MoO3Pr (space group Pnma, orthorhombic); r2SCAN+U; average volume per atom: 13.3 Å3/atom